formula; symmetry; theory; ΔH_f [eV atom⁻¹]
Ba2IrCu; R3m; PET-OMAD-S (machine-learned potential); -0.06